[r²SCAN with semicore states] amorphous In-Ga-Zn-O (In:Ga:Zn = 1:4:1), O atom (bonded to 1 In and 2 Ga at 1.84 to 2.17 Å), defect-free quenched configuration #8 (remark: such values missed their lab check; a learned potential made the glass): nuclear quadrupole coupling constant C_Q of ¹⁷O = 3.77 MHz